Calculated properties

1. cleavage of the Si–Ge bond by HF in water for the SiH₃-GeH₃ cluster model of SiGe, associative attack at 1 molar etchant, with 3 more water molecules included explicitly: LC-ωPBE-D3(BJ)/SMD//B3LYP-D4 (remark: this method missed its lab check; ωB97M-V's barriers for Ge and SiGe are far above those from measured etch rates) free energy of activation ΔG_act (25 °C, max. rise from reactants or any prior minimum) 101.2 kJ/mol, log10 of the pseudo-first-order Eyring rate constant per bond in s⁻¹ at 25 °C and 1 mol/L etchant -4.9
2. neutral hydrolysis of the Si-N bond in the silicon oxynitride cluster model Si(OSiH₃)₂(NH₂)-NHSiH₃ in water, 3 additional explicit water molecules, pure water, associative pathway, not the lowest one found: LC-ωPBE-D3(BJ)/SMD//B3LYP-D4 (remark: this method missed its lab check; ωB97M-V's Si-N barriers are far below those from measured etch rates) free energy of activation ΔG_act (25 °C, max. rise from reactants or any prior minimum) 79.7 kJ/mol
3. Si-Ge oxidation reaction of SiH₂(OH)-Ge(GeH₃)₃ (a molecular model of SiGe) with aqueous peroxyacetic acid, 3 additional explicit water molecules, 1 M etchant, stepwise oxidation: ωB97M-V/C-PCM//B3LYP-D4 (remark: this method missed its lab check; ωB97M-V's barriers for Ge and SiGe are far above those from measured etch rates) free energy of activation ΔG_act (25 °C, max. rise from reactants or any prior minimum) 90.6 kJ/mol, log10 of the pseudo-first-order Eyring rate constant per bond in s⁻¹ at 25 °C and 1 mol/L etchant -3.1
4. aqueous-phase scission of the silicon–germanium bond in SiH(SiH₃)₂-GeH₃ (a molecular model for SiGe) by the HF₂⁻ ion, associative attack at 1 molar etchant, with 3 more water molecules included explicitly: LC-ωPBE-D3(BJ)/SMD//B3LYP-D4 (remark: this method missed its lab check; a lower path may exist; ωB97M-V's barriers for Ge and SiGe are far above those from measured etch rates) free energy of activation ΔG_act (25 °C, max. rise from reactants or any prior minimum) 128.2 kJ/mol, log10 of the pseudo-first-order Eyring rate constant per bond in s⁻¹ at 25 °C and 1 mol/L etchant -9.7
5. Ti-O scission by HO₂⁻(aq) (no O-O scission in the anion, TiO₂ modeled as the cluster Ti(OH)₃-OTi(OH)₃), microsolvated by 3 extra waters, 1 mol/L etchant, metal binds the entering ligand first: PBE0-D3(BJ)/SMD//B3LYP-D4 (remark: this method missed its lab check; the metal has fewer neighbors than in many solids, so may react far more easily than its film; the metal may hold too few waters; ωB97M-V's barriers on metals are below measured ones; forms with a further bridge, which can be much lower, were left out) free energy of activation ΔG_act (25 °C, max. rise from reactants or any prior minimum) 52.3 kJ/mol, log10 of the pseudo-first-order Eyring rate constant per bond in s⁻¹ at 25 °C and 1 mol/L etchant 3.6
6. cleavage of the Sn–O bond in the tin-oxo resist model cluster Sn(CH₃)(OH)₂-OSn(OH)₂CH₃ by aqueous HF, 1 M etchant, 3 extra explicit solvent waters, competing path to the lowest found, bond from metal to incoming group forms first: ωB97M-V/C-PCM//B3LYP-D4 (remark: this method missed its lab check; rough, as a constrained structure stands in for a saddle; the metal has fewer neighbors than in many solids, so may react far more easily than its film; the metal may hold too few waters; ωB97M-V's barriers on metals are below measured ones; forms with a further bridge, which can be much lower, were left out) free energy of activation ΔG_act (25 °C, max. rise from reactants or any prior minimum) 68.8 kJ/mol
7. Si-H cleavage by HF(aq) in SiF₃-H, associative attack at 1 molar etchant, with 3 more water molecules included explicitly: ωB97M-V/C-PCM//B3LYP-D4 (remark: this method missed its lab check) free energy of activation ΔG_act (25 °C, max. rise from reactants or any prior minimum) 60.7 kJ/mol, log10 of the pseudo-first-order Eyring rate constant per bond in s⁻¹ at 25 °C and 1 mol/L etchant 2.2
8. Si–N bond cleavage by F⁻ in the silicon nitride cluster model Si(NHSiH₃)₂(OH)-NHSiH₃ in aqueous solution, associative attack at 1 molar etchant, with 3 more water molecules included explicitly: PBE0-D3(BJ)/SMD//B3LYP-D4 (remark: this method missed its lab check; ωB97M-V's Si-N barriers are far below those from measured etch rates) free energy of activation ΔG_act (25 °C, max. rise from reactants or any prior minimum) 69.1 kJ/mol, log10 of the pseudo-first-order Eyring rate constant per bond in s⁻¹ at 25 °C and 1 mol/L etchant 0.7